initially bare Si(111), with adatoms and rest atoms (2×2), after adsorbing 7.8 HBr per nm², removal of one surface atom as SiBr3(g), 1.53 nm² cell by RPBE//r2SCAN+rVV10 (remark: not checked against measurements; a rebuilt layer, which a real surface needn't reach; an upper bound) -> energy of removal at the most favourable site found, using surface ligands where any are needed 1.00 eV
Ge(111) terminated with 1 ML H (one per top Ge atom) and loaded with 1.6 HCl/nm², removal of one surface atom as GeCl2(g), 1.25 nm² cell by rev-vdW-DF2//r2SCAN+rVV10 (remark: not checked against measurements; a rebuilt layer, which a real surface needn't reach; an upper bound) -> energy of removal at the most favourable site found, using surface ligands where any are needed 2.08 eV
diamond(100)-(2×1), with one H on each dimer atom, after replacing 7.9 H per nm² by Br, removal of one surface atom as CBr4(g), 1.01 nm² cell by RPBE//r2SCAN+rVV10 (remark: not checked against measurements; an upper bound) -> energy of removal at the most favourable site found, using surface ligands where any are needed 6.02 eV
(0001̄) face of 4H-SiC with one H on each top C atom, after adsorbing 6.1 H atoms per nm², removal of one surface atom as CH4(g), 0.98 nm² cell by RPBE//r2SCAN+rVV10 (remark: not checked against measurements; a rebuilt layer, which a real surface needn't reach; an upper bound; on the hexagonally stacked one of this polytype's two terraces) -> energy of removal at the most favourable site found, using surface ligands where any are needed 2.55 eV
tetragonal SrTiO₃(001) with a SrO top layer, initially bare, after 14.9 HF per nm² are adsorbed, removal of one surface atom as H2O(g), 1.21 nm² cell by rev-vdW-DF2//r2SCAN+rVV10 (remark: not checked against measurements; a rebuilt layer, which a real surface needn't reach; an upper bound) -> energy of removal at the most favourable site found, using surface ligands where any are needed 0.89 eV
Si₀.₅Ge₀.₅(100) with 19.6 O atoms per nm² adsorbed onto its 2×1 phase of doubly H-occupied dimers (one H on each atom), removal of one surface atom as SiO(g), 1.23 nm² cell by r2SCAN+rVV10 (remark: not checked against measurements; a rebuilt layer, which a real surface needn't reach; an upper bound; one random arrangement of the alloy) -> energy of removal at the most favourable site found, using surface ligands where any are needed 5.91 eV